DFT results

Within r2SCAN+rVV10//rev-vdW-DF2, N_ad on Mo(110) (remark: the same calculation in rev-vdW-DF2 missed its lab check) is found to have an E_form using NH3 gas and H2 gas as references of -0.95 eV.
a single F-for-O substitution in a low-density model of amorphous InGaZnO4 at 5.53 g/cm³ (at an O site originally bonded to Ga at 1.81 Å, Ga at 1.90 Å, In at 2.14 Å, Fermi level at the conduction band minimum, against ½F2 and ½O2) was studied in DD-PBE0 (remark: a learned potential made the glass; not checked against measurements; one site in one model), where its ΔE_f (charge +1) equals -0.72 eV.